Compound & System & Functional & Remark & log10 of the reaction rate per free site in s⁻¹ from the gas at 1 Torr and 100 °C & log10 of the reaction rate per free site in s⁻¹ from the gas at 1 Torr and 200 °C & log10 of the reaction rate per free site in s⁻¹ from the gas at 1 Torr and 300 °C & log10 of the reaction rate per free site in s⁻¹ from the gas at 1 Torr and 400 °C \\
\hline
α-cristobalite SiO$_{2}$(101) with 4.9 single Si-OH groups per nm² & reaction O-MoCl4* + H2 → O-MoHCl3* + HCl (co-reactant's ligand exchange; following O-H* + MoCl5 → O-MoCl4* + HCl; the grafted Mo is bonded to one O of the surface), A = 1.63 nm² per surface cell & transition-state theory on rev-vdW-DF2//r²SCAN+rVV10 & r2SCAN+rVV10 missed its lab check on barriers & -9.4 & -6.7 & -5.0 & -3.7 \\